Q: What does r2SCAN+D3(BJ)-ATM give for Cu2SnSTe2 (Cmc2_1, orthorhombic)?
A: The formation energy per atom is -0.22 eV/atom.

Task: estimate the rev-vdW-DF2 result for Al2SeS (R3m).
Answer: formation energy per atom -0.88 eV/atom

Task: estimate the DFT-PBEsol result for Cu2MgSiSeTe3 (Cm, monoclinic).
Answer: formation energy per atom -0.29 eV/atom

Q: What does SG4 give for Sc4In2AsTe (Cmmm, orthorhombic)?
A: The formation energy per atom is -0.66 eV/atom.

Q: What does BLYP give for Zn2Cd4Te5Se (Cm, monoclinic) (remark: doubtful: it includes the strain energy of another functional's geometry)?
A: The formation energy per atom is -0.53 eV/atom.

Q: What does DFT-HSE06 give for RuPdZnGa (Pmmm, orthorhombic) (remark: doubtful: it includes the strain energy of another functional's geometry)?
A: The formation energy per atom is -0.57 eV/atom.

Task: estimate the DFT-PBEsol result for LiTaIrAl (F-43m).
Answer: formation energy per atom -0.67 eV/atom

Task: estimate the PBEsol+D3 result for AgInGeTe2S2 (C2, monoclinic).
Answer: formation energy per atom -0.28 eV/atom